When PbCdSSe in R-3m, No. 166 is calculated with DFT (r2SCAN), the mh* (harmonic average over directions) is 0.457 mₑ.

We ran MS1 on ScCN2F in Cmcm, No. 63 and found that its mh* (harmonic average over directions) is 0.787 mₑ.

When the potassium sodium silver oxide KNa2AgO2 in I4/mmm, No. 139 is calculated with DFT (PBEsol) (remark: doubtful), the mh* (harmonic average over directions) is 2.199 mₑ.

When C14H18Br2At2N2 in P-1 is calculated with DFT (r2SCAN) (remark: doubtful), the mh* (harmonic average over directions) is 3.726 mₑ.

We ran DFT (r2SCAN) on InGa4AsPSb3 in P1 (remark: doubtful: the gap is so narrow that the bands may be inverted) and found that its mh* (harmonic average over directions) is 0.060 mₑ.

When C2I4O2Pt2 in C2/c, No. 15 (at a pressure of 2 GPa) is calculated with r2SCAN+D3(BJ) (remark: doubtful), the mh* (harmonic average over directions) is 1.662 mₑ.

When Rb2PtC6N6 in P-31m, No. 162 is calculated with AM05, the mh* (harmonic average over directions) is 5.069 mₑ.

We ran SCAN on ScTaN2O in Fmmm and found that its mh* (harmonic average over directions) is 0.387 mₑ.

We ran DFT (PBEsol) on Cd3HfSe2Br6 in P21/c (on the lattice of Hg3HfSe2Br6) and found that its mh* (harmonic average over directions) is 1.192 mₑ.

When the strontium tantalum oxide Sr2Ta2O7 in Cmc2_1, No. 36 is calculated with DFT (r2SCAN) (remark: doubtful), the mh* (harmonic average over directions) is 1.907 mₑ.

We ran rSCAN on the cesium sodium manganese hydride CsNaMnH6 in F-43m, No. 216 (remark: doubtful) and found that its mh* (harmonic average over directions) is 1.929 mₑ.

We ran SCAN on the potassium gallium sulfide KGaS2 in I-42d, No. 122 and found that its mh* (harmonic average over directions) is 0.800 mₑ.

When the lead cadmium telluride Pb3CdTe4 in R-3m, No. 166 (ε_biax = -2.4% in the (0001) plane) is calculated with DFT (r2SCAN), the mh* (harmonic average over directions) is 0.255 mₑ, the E_strain is 8.156 meV/atom and the direction-averaged in-plane stress σip (positive for tension) is -1.677 GPa.

We ran DFT (PBEsol) on the barium lead scandium oxide BaPbSc4O8 in Pm, No. 6 and found that its mh* (harmonic average over directions) is 1.973 mₑ.

When Rb3SeO4F in I4/mcm, No. 140 is calculated with DFT (r2SCAN) (remark: doubtful), the mh* (harmonic average over directions) is 3.694 mₑ.

When C2H12F6N6Ti in C2/m, No. 12 (+2.4% biaxial strain in (001), no Poisson relaxation) is calculated with r2SCAN+D3(BJ) (remark: doubtful), the mh* (harmonic average over directions) is 2.406 mₑ.